Simulation summary

At the r²SCAN level, CrNi₃Sb₄ (P3̄m1, #164) (remark: the magnetic order is undecided) shows a magnetization M of 0.46 μB/atom.